Calculated properties

NpS (Fm-3m), +0.8% biaxial strain in the (001) plane / DFT-LDA / DOS within ~0.2 eV of EF: 3.272 states/eV per atom / mean Fermi velocity ⟨vF⟩: 1.028 10⁵ m/s / spin polarization near the Fermi level: 79.42 % / largest on-site spin moment: 3.325 μB [experimental value: unstrained NpS (NaCl type, Fm-3m): ordered moment = 0.9 μB (for Np)]
CuBSeS (P-4) / HSE / calculated band gap: 2.61 eV
Nb6Mg3O11 (P-3m1), -0.75% biaxial strain in the (0001) plane / r²SCAN / energy relative to the unstrained structure: 1.784 meV atom⁻¹ / avg. in-plane stress (+ = tension): -2.952 GPa
BiAuSr (P-6m2) / GGA-PBEsol / formation enthalpy: -0.69 eV atom⁻¹
PdSe2 (C2/c) / rVV10 / DOS within ~0.2 eV of EF: 0.213 states/eV per atom / polycrystalline shear modulus in the Voigt-Reuss-Hill approximation: 26.42 GPa / polycrystalline Young's modulus (Hill): 68.13 GPa / E − E_1T: -0.44 meV atom⁻¹ / Poisson's ratio (Voigt–Reuss–Hill average): 0.289 / polycrystalline P-wave velocity: 3.623 km s⁻¹
Sn9Ge3Si8 (C2), +2% uniaxial strain along [001], other dimensions held / BEEF-vdW / energy relative to the unstrained structure: 2.775 meV atom⁻¹ / uniaxial stress σ (positive in tension): 1.651 GPa
BiAl2Rb2AsH2 (Pm), -2.4% uniaxial strain along [010], other dimensions held / GGA-PBEsol (remark: doubtful) / orientationally averaged effective hole mass (harmonic average): 0.223 m_0
Cd5Sr (F-43m) / r²SCAN / mean atomic volume: 25.2 Å³ per atom
Mn4Sr2Si3Ge (Amm2) / r²SCAN (remark: doubtful: it includes the strain energy of another functional's geometry) / formation enthalpy: -0.34 eV atom⁻¹
HgZnSSe (P3m1), -1.5% biaxial strain in the (10-10) plane / evGW0@r2SCAN / calculated direct band gap: 1.216 eV
PbIrBa (P4/nmm) / r²SCAN / R(589 nm): 52.27 % / real part of the complex refractive index at 589 nm: 2.609 / imaginary part of the refractive index at 589 nm: 2.973 / real part of the complex refractive index at 193 nm: 1.277 / imaginary part of the refractive index at 193 nm: 2.051
BeCdO2 (I-42d) / r²SCAN / second-order elastic constant C33: 144.7 GPa / second-order elastic constant C44: 93.40 GPa / Poisson's ratio (Voigt–Reuss–Hill average): 0.324 / polycrystalline P-wave velocity: 6.159 km s⁻¹ / S-wave velocity of the polycrystalline material: 3.141 km s⁻¹ / Debye temperature from elastic constants: 479.3 K
PbSiC3 (R3m) / rMS-RPBEl / DOS within ~0.2 eV of EF: 0.251 states/eV per atom
SnCd3Se3Te (Amm2), on the lattice of Pb3SnSe3Te / DFT-LDA / DOS within ~0.2 eV of EF: 0.126 states/eV per atom
Bi2Mg4O (I4/mmm) / r²SCAN / D_calc: 6.250 g/cm^3 / mean NN distance: 2.415 Å / lattice parameter a: 4.396 Å / unit-cell parameter c: 14.61 Å / mean first-shell distance at the Mg site: 2.195 Å
HgAs2 (Pna21) / HSE / mean atomic volume: 27.5 Å³ per atom
Ba3Au2Zn2P4 (P-3m1), at 2 GPa / GGA-PBEsol / calculated band gap: 0.00 eV
RhMnSrAs2 (F222) / GGA-PBEsol / lattice parameter a: 5.654 Å / b-axis length: 5.656 Å / unit-cell parameter c: 11.92 Å / D_calc: 6.887 g/cm^3 / mean NN distance: 2.584 Å
Nb3Rh (Cmcm) / PET-OMat-S (machine-learned potential) / K0: 189 GPa
CuLaO3 (R-3c), +1% biaxial strain in the (0001) plane / GGA-PBEsol / DOS within ~0.2 eV of EF: 0.274 states/eV per atom / energy relative to the unstrained structure: 1.550 meV atom⁻¹
Zr2CoNi (Amm2), -3% uniaxial strain along [001] / r²SCAN / mean atomic volume: 16.2 Å³ per atom
Ta2O5 (C2/m) / DD-PBE0+SOC / calculated band gap: 4.00 eV [experimental value: Ta2O5 (phase not stated): band gap = 3.9 eV]
V2MgO2F8 (C2/m), -2% biaxial strain in the (001) plane / PET-OMAD-S+D3(BJ) (machine-learned potential) / energy relative to the unstrained structure: 2.892 meV atom⁻¹ / avg. in-plane stress (+ = tension): -1.710 GPa
Ni5Li (R32) / DFT-LDA (remark: doubtful: it includes the strain energy of another functional's geometry) / formation enthalpy: 0.04 eV atom⁻¹